HISS predicts that a (100) slab of cadmium mercury zinc selenide (CdHg₂Zn₂Se₅) (space group I4̄m2, no. 119) (thickness t = 4.2 Å) has an E_vac − E_VBM of 6.22 eV.

DFT-PBEsol gives a (112̄0) slab of cesium copper antimonide (Cs₅CuSb₂) (space group R3̄m, no. 166) (thickness t = 12.7 Å) an E_vac − E_VBM of 2.09 eV.

DFT-HSE06 gives the (010) surface of Sc3Ga2N5 (space group Immm) (6.7 Å film) an E_vac − E_VBM of 4.57 eV.

rev-vdW-DF2 predicts that a freestanding sheet of hafnium zirconium titanium selenide (Hf₂ZrTiSe₈) (space group P2, no. 3) (1 ML) has an E_vac − E_VBM of 5.56 eV.

DFT-r2SCAN predicts that a (110)-cut slab of titanium rhodium arsenide (TiRhAs) (~8 Å thick, indexed on the ordered crystal's axes, outermost As replaced by P) has an E_vac − E_VBM of 4.04 eV.

DFT-HSE06 predicts that a neutral missing S atom in a sheet of InGa₃Se₃S (supercell size: 48 atoms) (remark: doubtful) has an E_vac − E_VBM of 5.84 eV.

DFT-PBEsol gives a (111) slab of lithium hexahydridoplatinate(IV) (space group Fm3̄m, no. 225) (thickness t = 15.3 Å) an E_vac − E_VBM of 5.99 eV.

DFT (LDA) predicts that a (010)-oriented lead(II) oxide surface (space group P2₁2₁2₁, no. 19) (thickness t = 8.2 Å) has an E_vac − E_VBM of 4.68 eV.

HSE12s gives a (010)-oriented imiterite Ag₂HgS₂ surface (thickness t = 15.7 Å) an E_vac − E_VBM of 6.10 eV.

DFT-r2SCAN predicts that the (010) surface of Rb2Se5 (space group C2/m) (21.2 Å film) has an E_vac − E_VBM of 4.49 eV.

mBEEF predicts that a (100)-oriented BaYNO surface (space group Pca2₁, no. 29) (thickness t = 7.1 Å) has an E_vac − E_VBM of 2.78 eV.

HSE12 gives a (001) slab of rubidium telluride (Rb₂Te₅) (space group C2/m, no. 12) (thickness t = 5.1 Å) an E_vac − E_VBM of 3.99 eV.

rVV10 gives a sheet of Mo2SeTe3 (space group Cm) (2 layers) (remark: doubtful) an E_vac − E_VBM of 5.23 eV.

HISS gives a (010) slab of magnesium mercury telluride (MgHg₂Te₃) (space group Cc, no. 9) (thickness t = 13.7 Å) an E_vac − E_VBM of 5.78 eV.

SCAN predicts that a (100)-oriented B₅P₂AsSb₂ surface (space group C2, no. 5) (thickness t = 7.7 Å) has an E_vac − E_VBM of 4.98 eV.

DFT-HSE06 predicts that the (100) surface of TlInSe (space group C2/m) (10.8 Å film) has an E_vac − E_VBM of 3.74 eV.